We ran transition-state theory on r2SCAN+rVV10 on the reaction O-H* + O-GaMe2* → (O)2GaMe* + CH4 (later ligand exchange; following O-H* + GaMe3 → O-GaMe2* + CH4; the grafted Ga is bonded to one O and one OH of the surface) on OH/H-terminated Si(100)-(2×1) (one of each per dimer, all OH on the same side of the dimer row) (cell area 1.18 nm²) (remark: this method missed its lab check on barriers) and found that its log10 of the first-order rate constant for barrier crossing in 1/s at 100 °C is -0.4, its log10 of the first-order rate constant for barrier crossing in 1/s at 200 °C is 2.3, its log10 of the first-order rate constant for barrier crossing in 1/s at 300 °C is 4.1 and its log10 of the first-order rate constant for barrier crossing in 1/s at 400 °C is 5.3.